DFT results

According to r2SCAN, SrLa3MgAlO8 (space group Amm2) has a mean net atomic charge of Sr from Bader analysis of 1.58 e, a mean net atomic charge of La from Bader analysis of 2.10 e, a mean net atomic charge of Mg from Bader analysis of 1.74 e, a mean net atomic charge of Al from Bader analysis of 2.58 e and a mean net atomic charge of O from Bader analysis of -1.52 e.
According to r2SCAN, F6 H2 Mg1 (space group No. 15) has a formation energy from the elements of -2.00 eV atom⁻¹.